We ran HSE on iron(III) tantalate (I-4m2) ((001) in-plane biaxial strain of -1.2%) and found that its highest Γ-point phonon frequency of the simulation cell is 978.5 cm⁻¹, its total energy per atom referenced to zero strain is 3.641 meV per atom and its mean in-plane normal stress in the tension-positive convention is -3.943 GPa.

We ran PET-OMat-S (machine-learned potential) on BaCd2Ge2 (Fmmm) and found that its highest Γ-point phonon frequency of the simulation cell is 198.0 cm⁻¹.